Within r2SCAN+rVV10, Cu2Hg2Se5Sn in #5 is found to have a volume of 25.1 Å3/atom.